DFT results

Compound, Case, Theory, Remark, d_min(H_molecule–H_inhibitor) [Å], z-position of the precursor Hf relative to the top heavy atom of the undisturbed layer [Å], sum of the Bader net atomic charges over the adsorbed molecule [e]
amorphous SiO2 with 4.1 OH/nm², "(cyclopentadienyl)tris(dimethylamido)hafnium adsorbed on a full inhibitor layer of (dimethylamino)trimethylsilane (bound by SiMe3(NMe2) + H* → SiC3H9* + C2H7N; 2.8 per nm²), 1.45 nm² periodic slab model", r2SCAN+rVV10, one patch of a glass that a learned potential made; the slab has a lower form, 2.02, 2.1, 0.01